Relaxed structures from a DFT study of Rh on Si's site at the Frank partial of vacancy type in Si (Fd-3m)

They can include metastable forms and reference structures, such as a clean host or a free molecule. Learned potentials proposed many of the starting structures, and made any amorphous part.

The defect in the dipole's cell (RhSi615, charge -1), relaxed in r2SCAN:
616
Lattice="21.269 -20.057 -2.2998 19.0102 20.057 1.6686 0 0 15.3992" pbc="T T T"
Si 34.02 -6.042 -0.568
Si 34.02 -3.643 -0.579
Si 29.557 -3.14 -0.581
Si 36.256 -2.788 -0.598
Si 31.846 -7.052 -0.536
Si 22.986 -13.382 -0.354
Si 23.021 -11.029 -0.36
Si 29.706 -10.595 -0.44
Si 25.248 -10.155 -0.389
Si 25.284 -7.795 -0.391
Si 20.74 -7.29 -0.353
Si 27.466 -6.788 -0.427
Si 20.742 -4.983 -0.351
Si 27.492 -4.412 -0.403
Si 22.945 -4.203 -0.355
Si 18.61 -1.136 -0.374
Si 18.419 -17.279 -0.323
Si 20.695 -16.525 -0.335
Si 20.73 -14.174 -0.332
Si 16.172 -13.322 -0.292
Si 16.193 -10.958 -0.287
Si 18.476 -10.338 -0.323
Si 18.499 -8.018 -0.333
Si 14.017 -6.88 -0.29
Si 14.037 -4.546 -0.328
Si 16.344 -4.168 -0.344
Si 22.816 -1.922 -0.294
Si 11.754 -9.714 -0.188
Si 11.727 -7.326 -0.159
Si 24.929 -1.083 -0.201
Si 24.78 1.182 -0.213
Si 7.354 -6.054 -0.08
Si 7.387 -3.636 -0.037
Si 9.658 -2.886 -0.044
Si 0.554 0.392 0.035
Si 27.025 1.444 0.001
Si 2.805 -0.381 0.052
Si 7.307 0.439 0.136
Si 9.543 -0.349 0.245
Si 30.545 0.394 1.212
Si 32.867 -2.867 1.345
Si 13.184 -1.368 1.273
Si 32.805 -0.429 1.286
Si 39.679 -0.379 1.319
Si 37.426 0.393 1.304
Si 30.7 -6.32 1.389
Si 30.7 -3.89 1.36
Si 15.464 -1.138 1.428
Si 30.568 2.937 1.394
Si 32.855 3.659 1.387
Si 32.905 6.078 1.42
Si 26.361 -13.255 1.542
Si 26.389 -10.879 1.53
Si 28.568 -9.878 1.491
Si 28.598 -7.49 1.487
Si 24.145 -7.094 1.541
Si 26.363 -3.715 1.536
Si 15.436 1.127 1.525
Si 28.546 7.352 1.495
Si 28.517 9.739 1.523
Si 21.848 -17.287 1.586
Si 24.108 -16.489 1.576
Si 17.307 -14.124 1.624
Si 24.132 -14.126 1.567
Si 19.587 -13.418 1.597
Si 19.623 -11.076 1.596
Si 21.879 -10.299 1.569
Si 15.105 -10.093 1.646
Si 21.914 -7.96 1.565
Si 15.107 -7.748 1.63
Si 17.397 -7.238 1.594
Si 17.424 -4.941 1.581
Si 24.176 -4.751 1.555
Si 19.644 -4.223 1.574
Si 12.965 -3.655 1.595
Si 19.632 -1.918 1.558
Si 21.779 -1.148 1.612
Si 17.544 1.947 1.597
Si 23.952 4.181 1.641
Si 26.257 4.563 1.619
Si 26.259 6.897 1.605
Si 21.784 8.038 1.647
Si 21.796 10.356 1.649
Si 24.077 10.978 1.615
Si 24.089 13.34 1.628
Si 12.832 -10.644 1.72
Si 26.347 -1.357 1.66
Rh 28.134 0.245 1.734
Si 21.725 1.152 1.669
Si 23.872 1.908 1.748
Si 17.358 4.226 1.674
Si 12.77 4.419 1.739
Si 19.558 5.003 1.66
Si 19.545 7.31 1.672
Si 14.986 7.806 1.715
Si 15.016 10.166 1.722
Si 17.244 11.042 1.69
Si 17.271 13.395 1.693
Si 19.527 14.187 1.669
Si 19.553 16.538 1.68
Si 21.827 17.292 1.669
Si 8.41 -6.998 1.829
Si 10.655 -6.369 1.791
Si 10.66 -3.95 1.839
Si 12.796 6.797 1.757
Si 10.557 10.6 1.778
Si 3.969 -3.552 1.917
Si 6.241 -2.802 1.905
Si 10.687 3.144 1.936
Si 6.222 3.661 1.94
Si 6.232 6.056 1.915
Si 8.411 7.057 1.882
Si 6.187 -0.389 2.035
Si 3.947 0.407 1.988
Si 3.985 2.801 1.951
Si 10.563 0.677 2.227
Si 12.606 -0.12 3.139
Si 36.262 -2.789 3.246
Si 29.66 -0.771 3.204
Si 36.275 -0.394 3.211
Si 34.027 0.397 3.187
Si 31.847 -7.054 3.311
Si 34.023 -6.047 3.277
Si 34.027 -3.651 3.262
Si 29.617 -3.188 3.33
Si 34.003 2.817 3.294
Si 36.279 3.566 3.277
Si 29.705 -10.596 3.41
Si 27.466 -6.789 3.422
Si 27.509 -4.415 3.432
Si 16.465 -1.9 3.372
Si 14.224 1.582 3.444
Si 29.615 3.988 3.359
Si 29.616 6.399 3.4
Si 31.86 7.024 3.362
Si 18.422 -17.278 3.526
Si 20.697 -16.525 3.514
Si 20.731 -14.173 3.517
Si 22.987 -13.383 3.495
Si 23.022 -11.03 3.489
Si 18.478 -10.337 3.526
Si 25.248 -10.157 3.459
Si 18.502 -8.017 3.515
Si 25.286 -7.798 3.459
Si 20.743 -7.289 3.492
Si 20.746 -4.981 3.493
Si 14.037 -4.547 3.522
Si 16.344 -4.168 3.504
Si 22.95 -4.203 3.479
Si 22.848 -1.921 3.512
Si 18.61 -1.137 3.47
Si 24.98 -1.111 3.537
Si 18.555 1.163 3.523
Si 27.33 3.588 3.512
Si 25.175 7.768 3.533
Si 25.169 10.114 3.531
Si 27.442 10.671 3.465
Si 16.176 -13.322 3.558
Si 16.196 -10.959 3.562
Si 14.017 -6.88 3.56
Si 24.974 1.149 3.648
Si 20.699 1.932 3.577
Si 13.971 3.866 3.638
Si 20.656 4.239 3.578
Si 16.16 4.819 3.609
Si 22.874 4.957 3.564
Si 16.154 7.146 3.631
Si 22.886 7.256 3.567
Si 18.381 7.994 3.601
Si 18.396 10.327 3.608
Si 20.651 11.099 3.579
Si 13.896 13.265 3.649
Si 20.675 13.438 3.587
Si 16.123 14.138 3.622
Si 22.953 14.141 3.561
Si 16.14 16.502 3.621
Si 18.399 17.3 3.608
Si 11.755 -9.715 3.661
Si 11.727 -7.327 3.691
Si 27.299 1.221 3.651
Si 11.659 7.492 3.695
Si 11.694 9.882 3.695
Si 13.873 10.887 3.653
Si 7.354 -6.054 3.77
Si 7.386 -3.635 3.812
Si 9.657 -2.886 3.806
Si 9.552 6.323 3.806
Si 2.805 -0.38 3.901
Si 0.554 0.392 3.881
Si 7.358 2.876 3.869
Si 9.541 3.892 3.854
Si 7.305 0.439 3.986
Si 9.541 -0.349 4.095
Si 30.753 0.315 5.039
Si 13.183 -1.369 5.121
Si 32.98 -0.441 5.119
Si 37.427 0.393 5.15
Si 30.753 -3.934 5.233
Si 32.913 -2.877 5.199
Si 39.68 -0.378 5.166
Si 30.606 2.883 5.239
Si 32.869 3.649 5.238
Si 28.569 -9.878 5.342
Si 28.605 -7.49 5.336
Si 30.724 -6.347 5.258
Si 15.462 -1.138 5.274
Si 32.912 6.071 5.27
Si 28.551 7.354 5.343
Si 21.848 -17.287 5.437
Si 24.108 -16.489 5.427
Si 24.132 -14.125 5.417
Si 19.587 -13.422 5.448
Si 26.36 -13.255 5.392
Si 19.619 -11.082 5.446
Si 26.389 -10.878 5.38
Si 21.872 -10.312 5.419
Si 21.897 -7.979 5.415
Si 17.399 -7.238 5.442
Si 24.123 -7.131 5.391
Si 17.426 -4.939 5.428
Si 24.132 -4.803 5.402
Si 19.648 -4.221 5.419
Si 26.32 -3.853 5.381
Si 12.965 -3.655 5.444
Si 19.652 -1.915 5.39
Si 21.806 -1.15 5.43
Si 15.433 1.127 5.373
Si 17.542 1.947 5.44
Si 26.264 4.523 5.442
Si 26.27 6.871 5.435
Si 28.516 9.74 5.374
Si 17.31 -14.124 5.475
Si 15.106 -10.093 5.495
Si 15.108 -7.748 5.479
Si 26.108 -1.558 5.518
Si 21.764 1.15 5.484
Si 23.924 1.903 5.549
Si 17.357 4.226 5.521
Si 23.957 4.178 5.483
Si 19.558 5.004 5.504
Si 19.544 7.311 5.52
Si 21.783 8.039 5.493
Si 21.795 10.358 5.497
Si 17.243 11.043 5.538
Si 24.077 10.98 5.461
Si 24.089 13.342 5.477
Si 17.27 13.396 5.541
Si 19.526 14.188 5.517
Si 19.552 16.539 5.528
Si 21.827 17.293 5.517
Si 12.832 -10.646 5.568
Si 10.654 -6.369 5.641
Si 12.769 4.419 5.588
Si 12.795 6.797 5.606
Si 14.985 7.807 5.564
Si 15.015 10.167 5.571
Si 10.557 10.598 5.627
Si 8.409 -6.997 5.678
Si 10.659 -3.95 5.689
Si 8.411 7.056 5.732
Si 3.968 -3.55 5.766
Si 6.24 -2.801 5.754
Si 27.731 0.147 5.798
Si 3.946 0.407 5.839
Si 3.984 2.801 5.801
Si 10.687 3.144 5.785
Si 6.221 3.661 5.791
Si 6.232 6.056 5.765
Si 6.186 -0.388 5.886
Si 10.562 0.677 6.077
Si 29.699 -0.684 6.886
Si 12.606 -0.122 6.989
Si 34.033 -6.053 7.134
Si 34.047 -3.657 7.121
Si 29.59 -3.152 7.126
Si 36.277 -2.79 7.103
Si 36.315 -0.395 7.081
Si 34.086 0.402 7.052
Si 34.019 2.818 7.146
Si 36.288 3.568 7.129
Si 31.862 -7.071 7.175
Si 16.472 -1.898 7.214
Si 29.616 3.968 7.195
Si 29.619 6.389 7.244
Si 31.861 7.022 7.209
Si 22.988 -13.383 7.346
Si 23.021 -11.031 7.34
Si 29.706 -10.597 7.261
Si 25.25 -10.157 7.311
Si 25.285 -7.798 7.309
Si 20.735 -7.295 7.344
Si 27.475 -6.794 7.274
Si 20.733 -4.987 7.344
Si 27.506 -4.418 7.287
Si 22.934 -4.211 7.333
Si 18.62 -1.137 7.304
Si 14.22 1.582 7.29
Si 27.441 10.671 7.314
Si 18.425 -17.277 7.381
Si 20.699 -16.524 7.367
Si 20.732 -14.173 7.369
Si 16.175 -13.323 7.408
Si 16.193 -10.96 7.412
Si 18.475 -10.34 7.376
Si 18.496 -8.021 7.366
Si 14.018 -6.879 7.409
Si 14.038 -4.545 7.37
Si 16.345 -4.167 7.352
Si 22.773 -1.93 7.381
Si 24.883 -1.109 7.433
Si 18.571 1.164 7.355
Si 20.72 1.931 7.397
Si 27.31 3.673 7.397
Si 20.655 4.237 7.42
Si 22.871 4.956 7.406
Si 22.887 7.255 7.409
Si 25.178 7.759 7.366
Si 18.379 7.996 7.449
Si 25.17 10.108 7.371
Si 20.649 11.101 7.426
Si 20.674 13.44 7.436
Si 22.951 14.144 7.409
Si 11.756 -9.714 7.51
Si 11.727 -7.325 7.54
Si 24.852 1.156 7.532
Si 13.97 3.867 7.487
Si 16.159 4.819 7.456
Si 16.153 7.147 7.479
Si 11.66 7.492 7.545
Si 11.695 9.881 7.546
Si 18.395 10.329 7.457
Si 13.874 10.886 7.503
Si 13.897 13.264 7.498
Si 16.125 14.137 7.471
Si 16.142 16.502 7.469
Si 18.401 17.301 7.457
Si 7.353 -6.052 7.619
Si 7.386 -3.634 7.662
Si 9.657 -2.886 7.656
Si 0.55 0.392 7.734
Si 27.131 1.381 7.677
Si 7.358 2.876 7.719
Si 9.541 3.891 7.705
Si 9.552 6.323 7.656
Si 2.802 -0.38 7.752
Si 7.304 0.439 7.837
Si 9.542 -0.349 7.946
Si 32.952 -0.427 8.944
Si 30.716 0.355 8.852
Si 32.903 -2.866 9.038
Si 13.194 -1.369 8.97
Si 39.687 -0.379 9.028
Si 37.44 0.395 9.019
Si 30.715 -6.322 9.093
Si 30.725 -3.891 9.057
Si 15.476 -1.138 9.123
Si 30.603 2.903 9.09
Si 32.872 3.652 9.085
Si 32.911 6.073 9.119
Si 26.361 -13.255 9.243
Si 26.39 -10.878 9.231
Si 28.571 -9.878 9.193
Si 28.607 -7.489 9.188
Si 24.119 -7.134 9.241
Si 26.309 -3.856 9.231
Si 19.613 -1.918 9.25
Si 15.438 1.127 9.212
Si 28.548 7.351 9.19
Si 28.518 9.74 9.222
Si 21.848 -17.287 9.29
Si 24.108 -16.489 9.278
Si 17.306 -14.127 9.326
Si 24.132 -14.125 9.268
Si 19.584 -13.424 9.298
Si 19.616 -11.084 9.296
Si 21.87 -10.314 9.269
Si 15.103 -10.095 9.345
Si 21.893 -7.981 9.265
Si 15.104 -7.75 9.329
Si 17.394 -7.241 9.293
Si 17.42 -4.943 9.279
Si 24.121 -4.806 9.253
Si 19.638 -4.225 9.272
Si 12.967 -3.654 9.294
Si 21.755 -1.147 9.3
Si 21.697 1.153 9.348
Si 17.547 1.947 9.274
Si 23.937 4.191 9.336
Si 26.24 4.577 9.311
Si 19.555 5.003 9.349
Si 26.257 6.909 9.295
Si 21.781 8.041 9.337
Si 21.794 10.359 9.343
Si 24.076 10.981 9.303
Si 24.088 13.343 9.322
Si 12.83 -10.646 9.418
Si 26.066 -1.567 9.377
Si 23.837 1.92 9.429
Si 17.357 4.225 9.367
Si 12.77 4.419 9.438
Si 19.544 7.311 9.365
Si 14.986 7.806 9.415
Si 15.016 10.167 9.422
Si 17.244 11.043 9.389
Si 17.271 13.396 9.392
Si 19.527 14.188 9.368
Si 19.552 16.538 9.379
Si 21.827 17.292 9.368
Si 8.411 -6.996 9.527
Si 10.656 -6.367 9.49
Si 10.662 -3.947 9.538
Si 12.796 6.797 9.457
Si 10.563 10.588 9.486
Si 3.968 -3.552 9.616
Si 6.24 -2.802 9.605
Si 10.688 3.144 9.635
Si 6.221 3.66 9.641
Si 6.231 6.055 9.615
Si 8.411 7.055 9.583
Si 6.183 -0.388 9.736
Si 27.681 0.135 9.67
Si 3.942 0.407 9.69
Si 3.983 2.801 9.652
Si 10.568 0.676 9.927
Si 29.674 -0.665 10.715
Si 12.615 -0.119 10.837
Si 36.282 -0.393 10.932
Si 34.037 0.401 10.906
Si 31.852 -7.053 11.016
Si 34.027 -6.045 10.981
Si 34.032 -3.648 10.968
Si 29.576 -3.137 10.97
Si 36.266 -2.788 10.951
Si 34.007 2.818 10.999
Si 36.281 3.565 10.98
Si 29.604 3.974 11.049
Si 29.707 -10.596 11.111
Si 27.472 -6.789 11.123
Si 27.498 -4.411 11.139
Si 16.468 -1.899 11.074
Si 14.236 1.582 11.14
Si 29.614 6.393 11.095
Si 31.857 7.021 11.059
Si 18.417 -17.279 11.232
Si 20.694 -16.526 11.217
Si 20.729 -14.175 11.219
Si 22.986 -13.383 11.196
Si 23.02 -11.031 11.19
Si 18.473 -10.342 11.226
Si 25.249 -10.156 11.161
Si 18.493 -8.023 11.216
Si 25.283 -7.796 11.159
Si 20.732 -7.297 11.194
Si 20.729 -4.99 11.195
Si 14.037 -4.546 11.222
Si 16.344 -4.168 11.205
Si 22.928 -4.211 11.187
Si 22.746 -1.932 11.235
Si 18.613 -1.137 11.176
Si 18.532 1.163 11.21
Si 27.295 3.692 11.238
Si 25.165 7.79 11.219
Si 25.164 10.129 11.221
Si 27.441 10.673 11.162
Si 16.17 -13.325 11.258
Si 16.191 -10.962 11.262
Si 14.017 -6.88 11.26
Si 24.85 -1.109 11.291
Si 20.668 1.937 11.258
Si 13.973 3.865 11.336
Si 20.642 4.244 11.272
Si 16.162 4.817 11.307
Si 22.855 4.971 11.257
Si 16.156 7.145 11.329
Si 22.878 7.268 11.259
Si 18.383 7.993 11.3
Si 18.397 10.326 11.307
Si 20.651 11.098 11.277
Si 20.674 13.437 11.287
Si 16.128 14.136 11.325
Si 22.953 14.14 11.259
Si 16.148 16.5 11.326
Si 18.405 17.3 11.311
Si 11.754 -9.713 11.36
Si 11.727 -7.325 11.39
Si 24.813 1.157 11.376
Si 11.662 7.487 11.399
Si 11.699 9.875 11.402
Si 13.876 10.884 11.356
Si 13.902 13.261 11.355
Si 7.354 -6.054 11.469
Si 7.387 -3.635 11.511
Si 9.658 -2.886 11.505
Si 27.087 1.401 11.512
Si 9.553 6.322 11.507
Si 2.803 -0.381 11.607
Si 0.552 0.392 11.594
Si 7.358 2.875 11.568
Si 9.542 3.891 11.555
Si 7.306 0.439 11.685
Si 9.544 -0.349 11.794
Si 30.635 0.362 12.735
Si 13.187 -1.367 12.822
Si 32.892 -0.422 12.809
Si 30.709 -6.315 12.94
Si 30.714 -3.883 12.906
Si 32.888 -2.862 12.889
Si 39.668 -0.379 12.88
Si 37.409 0.392 12.874
Si 30.582 2.908 12.949
Si 32.857 3.65 12.937
Si 28.569 -9.875 13.041
Si 28.604 -7.484 13.038
Si 15.466 -1.138 12.977
Si 32.904 6.071 12.97
Si 28.542 7.357 13.04
Si 21.848 -17.287 13.138
Si 24.108 -16.488 13.127
Si 24.132 -14.125 13.117
Si 19.582 -13.424 13.148
Si 26.361 -13.253 13.093
Si 19.616 -11.084 13.146
Si 26.389 -10.876 13.081
Si 21.87 -10.312 13.119
Si 21.895 -7.978 13.115
Si 17.396 -7.239 13.145
Si 24.121 -7.128 13.09
Si 17.423 -4.941 13.131
Si 24.126 -4.798 13.103
Si 19.643 -4.223 13.126
Si 26.311 -3.837 13.086
Si 12.966 -3.653 13.144
Si 19.634 -1.917 13.114
Si 15.438 1.128 13.075
Si 17.547 1.947 13.145
Si 26.224 4.607 13.146
Si 26.248 6.93 13.134
Si 28.516 9.743 13.071
Si 17.303 -14.128 13.175
Si 15.103 -10.094 13.195
Si 15.106 -7.749 13.18
Si 26.048 -1.545 13.225
Si 21.781 -1.145 13.177
Si 21.667 1.154 13.19
Si 17.357 4.225 13.222
Si 23.927 4.201 13.178
Si 19.556 5.004 13.208
Si 19.544 7.311 13.22
Si 21.782 8.039 13.196
Si 21.795 10.358 13.197
Si 17.246 11.041 13.24
Si 24.076 10.981 13.162
Si 24.089 13.342 13.177
Si 17.272 13.394 13.245
Si 19.528 14.186 13.22
Si 19.554 16.537 13.233
Si 21.828 17.291 13.22
Si 12.829 -10.646 13.268
Si 10.655 -6.368 13.341
Si 23.793 1.932 13.262
Si 12.772 4.415 13.289
Si 12.798 6.793 13.308
Si 14.988 7.804 13.265
Si 15.018 10.165 13.274
Si 10.559 10.598 13.33
Si 8.41 -6.998 13.378
Si 10.661 -3.949 13.388
Si 8.412 7.056 13.433
Si 3.97 -3.552 13.468
Si 6.242 -2.803 13.455
Si 27.592 0.216 13.519
Si 3.949 0.407 13.54
Si 3.985 2.801 13.502
Si 10.688 3.143 13.485
Si 6.222 3.661 13.491
Si 6.232 6.056 13.465
Si 6.189 -0.389 13.585
Si 10.564 0.677 13.777
Si 29.533 -0.675 14.61
Si 12.608 -0.121 14.689
Si 36.246 -0.393 14.79
Si 33.98 0.396 14.78
Si 36.271 3.563 14.829
Si 16.465 -1.899 14.924
Si 33.994 2.816 14.851
Si 29.575 3.98 14.895
Si 29.607 6.395 14.943
Si 31.852 7.022 14.908
Si 14.226 1.581 14.995
Si 27.441 10.671 15.015
Si 18.555 1.164 15.076
Si 20.7 1.933 15.134
Si 27.264 3.706 15.054
Si 20.651 4.24 15.129
Si 22.868 4.96 15.12
Si 22.884 7.258 15.116
Si 25.172 7.772 15.083
Si 25.167 10.116 15.08
Si 20.652 11.098 15.13
Si 20.676 13.437 15.138
Si 22.953 14.141 15.112
Si 13.972 3.865 15.189
Si 16.161 4.817 15.16
Si 16.156 7.144 15.181
Si 11.661 7.491 15.245
Si 18.382 7.993 15.153
Si 11.696 9.881 15.247
Si 18.398 10.326 15.159
Si 13.874 10.887 15.204
Si 13.896 13.266 15.203
Si 16.124 14.138 15.174
Si 16.139 16.503 15.175
Si 18.398 17.3 15.161
Si 7.359 2.875 15.418
Si 9.542 3.891 15.404
Si 9.553 6.322 15.356
